Calculated properties

O monovacancy close to the am-SiO₂/beta-Ga₂O₃(010) heterointerface, 0.4 Å into the amorphous SiO2 from interface 1, at a site bonded to 2 Ga + 1 Si by DFT (r2SCAN) (remark: one site in one model; not converged with the cell's size; the same calculation in HSE06 missed its lab check) → charge transition level (CTL) +2/0 with the β-Ga₂O₃ VBM set to zero 2.17 eV
O interstitial near the a-Al₂O₃/β-Ga₂O₃(2̄01) interface, 0.7 Å into the β-Ga2O3 from interface 1, bonded to 3 Ga at charge +1, bonded to 3 Ga at charge -2 by TASK (remark: one site in one model; the defect moves or rebonds away from this site; the same calculation in HSE06 missed its lab check) → charge transition level (CTL) +1/0 with the β-Ga₂O₃ VBM set to zero 0.62 eV